{"formula": "PrScAgZn", "sg": "P4mm", "case": "(110)-oriented surface, slab thickness = 4.7 Å", "xc": "DFT (PBEsol)", "surface energy γ [J/m²]": 1.10}
{"formula": "BaMgSi", "sg": "P4/nmm", "case": "(100) surface, 9.2 Å film", "xc": "r2SCAN meta-GGA", "surface energy γ [J/m²]": 0.81}
{"formula": "WC-type MoN", "sg": "P-6m2", "case": "(11-20)-oriented surface, slab thickness = 5.7 Å", "xc": "SevenNet-0 (machine-learned potential)", "surface energy γ [J/m²]": 1.24}
{"formula": "YVO4", "sg": "I41/amd", "case": "(110) surface, 10.1 Å film", "xc": "PET-MAD-S 1.6 (machine-learned potential)", "surface energy γ [J/m²]": 0.92}